Calculated properties

Ti4Co2Al3Ga3 (I4/mmm) by DFT-PBEsol → ΔH_mix relative to Ti2CoAl3 (P4/mmm) and Ti2CoGa3 (P4/mmm) -3.549 meV/atom, Poisson's ratio (Voigt–Reuss–Hill average) 0.255, longitudinal wave speed c_L in a polycrystal 6.506 km/s, v_t (polycrystal) 3.734 km/s, Θ_D (elastic) 511.7 K